First-principles data

Formula; Symmetry; Case; Functional; CBM depth below vacuum [eV]
OsSrO3; C2/m; (001)-oriented surface, slab thickness = 16.4 Å; PBEsol; 4.11
magnesium sesquicarbide; C2/m; (100)-oriented surface, slab thickness = 18.6 Å; N12-SX; 2.58
K3BAs2; C2/c; (110)-oriented surface, slab thickness = 19.0 Å; HSE06; 1.41
MgZn3Te4; -; (11-20) film, about 11 Å thick, with Se for the outermost Te; optB88-vdW; 3.34